SCAN predicts that Al4SbAs3 (P-43m) has a bulk modulus of 71 GPa. Stillinger-Weber (force field) gives Hg4SeTe3 (I-42m) a bulk modulus of 44 GPa. DFT (PBE) predicts that SnCdSSe (P4/mmm) has a bulk modulus of 57 GPa. SevenNet-0 (machine-learned potential) gives NbCo2Pt (P4/mmm) a bulk modulus of 196 GPa. optB88-vdW predicts that NiPtCoFe (Pmmm) has a bulk modulus of 213 GPa. DFT (PBEsol) gives GeSi3C4 (P3m1) (on the lattice of PbSi3C4) a bulk modulus of 129 GPa. DFT (r2SCAN) gives Ga8CuLu2 (P4/mmm) a bulk modulus of 80 GPa. DFT (LDA) predicts that MnRh (Pm-3m) has a bulk modulus of 230 GPa.